Computed values

With DFT (PBEsol), we obtain for a slab model of the (101̄0) surface of BN (about 9 Å thick, with Al for the outermost B) a work function Φ of 3.89 eV.
With DFT (PBE), we obtain for the (100) surface of YPt2Si2 (P4/nmm) (4.2 Å film) a work function Φ of 4.31 eV.
With DFT-LDA, we obtain for an As atom occupying a Se lattice site (As_Se) in a sheet of NbSe₂ (under -0.75% of biaxial strain in its plane, 7.14% As) a work function Φ of 5.69 eV.
Calculations on a WTiO₄(100) slab (I4̄m2) (5.8 Å film) with AM05 yield a work function Φ of 4.11 eV.
Calculations on the (001) surface of B19 MoIr (Pmma) (19.2 Å film) with r2SCAN meta-GGA yield a work function Φ of 4.99 eV.
With PBE+D3(BJ), we obtain for the (111) surface of L12 Ag3Mg (Pm-3m) (9.6 Å film) (remark: doubtful: the k-mesh, or the interpolation on it, may be too coarse) a work function Φ of 4.34 eV.
Calculations on a W₃V(010) slab (Cmmm) (6.7 Å film) with DFT (PBEsol) yield a work function Φ of 4.98 eV.
Calculations on a 2D sheet of VWS₄ with HSEsol (remark: doubtful: this k-mesh is coarse for a metal) yield a work function Φ of 6.17 eV.
With DFT (PBE), we obtain for a MoWN₂(112̄0) slab (P3m1) (7.3 Å film) a work function Φ of 4.21 eV.
With DFT-LDA, we obtain for a Heusler AlCu₂Zr(110) slab (Fm3̄m) (4.4 Å film) a work function Φ of 4.27 eV.
Calculations on the (110) surface of Heusler Ru2TiSn (Fm-3m) (8.8 Å film) with r2SCAN meta-GGA yield a work function Φ of 4.32 eV.
Calculations on a NiPdSi₂(100) slab (P2₁) (4.5 Å film) with WC yield a work function Φ of 4.79 eV.
With DFT (PBEsol), we obtain for a C49 TiSi₂(001) slab (Cmcm) (7.2 Å film) a work function Φ of 4.49 eV. Experimentally, TiSi2 (Fddd) has a work function of 3.95 eV.
Calculations on an epsilon-Sn₂Au(100) slab (3.5 Å film) with DFT (PBEsol) yield a work function Φ of 4.47 eV.
With optB88-vdW, we obtain for a 2D sheet of MoWNb₂S₈ (Cm) (2 layers) a work function Φ of 6.25 eV.
Calculations on a B2 MnV(110) slab (9.9 Å film) with DFT (PBE) (remark: doubtful) yield a work function Φ of 4.47 eV.
Calculations on the (010) surface of Pt2GeSi (Pmc21) (6.0 Å film) with DFT-LDA yield a work function Φ of 5.03 eV.
With r2SCAN meta-GGA, we obtain for a Si₃C₂Ge(100) slab (I4̄m2) (6.5 Å film) (remark: doubtful) a work function Φ of 4.37 eV.
Calculations on a L10-ordered GaMn(110) slab (11.5 Å film) with DFT (PBE) yield a work function Φ of 4.55 eV.
With DFT (PBEsol), we obtain for a CoFe₅(010) slab (Cmmm) (17.9 Å film) a work function Φ of 4.96 eV.
With DFT (PBE), we obtain for the (10-10) surface of AgNiSn2 (P-3m1) (7.2 Å film) a work function Φ of 4.08 eV.
Calculations on a slab model of the (001) surface of Ru (about 9 Å thick, with Pt for the outermost Ru) with DFT (PBEsol) yield a work function Φ of 5.48 eV.
With DFT (PBE), we obtain for a MnP(001) slab (Pnma) (5.8 Å film) (remark: doubtful) a work function Φ of 5.21 eV.
With r2SCAN meta-GGA, we obtain for a rock-salt HfN(001) slab (Fm3̄m) (18.0 Å film) a work function Φ of 2.08 eV. In experiments on HfN (Fm-3m), the work function is 3.7 eV.